Computed values

InGaZnO4 in the amorphous state, O atom (bonded to 2 In, 1 Ga and 1 Zn at 1.86 to 2.40 Å), melt-quench model no. 5, without defects; LAK on r²SCAN geometries (remark: such values missed their lab check; a learned potential made the glass; the sign means little, as η is near 1); oxygen-17 quadrupolar coupling C_Q -1.83 MHz